Simulation summary

reduced-density amorphous InGaZnO4 (ρ = 4.75 g cm⁻³), metal with a share of the trapped electrons at an O vacancy holding one H (charge -1; with two electrons trapped on metals) by HSE06 ΔSCF on r2SCAN geometries (remark: not checked against measurements; a learned potential made the glass; without the cell's charged background, about 0.2 eV higher per unit of positive charge; some sites may ionize in a larger cell; most sites are probably less stable than at charge +1) → core-level Zn 2p binding-energy shift (relative to its element's mean in the defect-free film, mean over 4 sites where that is Zn) -0.29 eV, core-level Zn 2p binding-energy shift (relative to its element's mean in the defect-free film, lowest of 4 sites where that is Zn) -0.98 eV, core-level Zn 2p binding-energy shift (relative to its element's mean in the defect-free film, highest of 4 sites where that is Zn) 0.41 eV